Computed values

With rev-vdW-DF2, we obtain for CH3OH adsorbed on Ru(10-15) precovered with 5.9 C2H5 per nm² (1.35 nm² cell) (remark: the layer has a lower arrangement that the search missed; the search may have missed a lower arrangement of the layer) a d(O_ads–Ru_surf), shortest of 2.39 Å, a d_max(C-H) within the adsorbate of 1.10 Å, a length of the C–O bond in the adsorbed state of 1.43 Å and a length of the O–H bond in the adsorbed state of 1.00 Å.